Zn₂Mg₄S₃Se₃ (No. 156) / MACE-MPA-0 (machine-learned potential) / bulk elastic modulus: 53 GPa